Simulation summary

According to PET-OMat-S (machine-learned potential), Re₂WV₂ in R3̄m has a lowest optical phonon at the zone centre (negative if imaginary) of 160.1 cm⁻¹.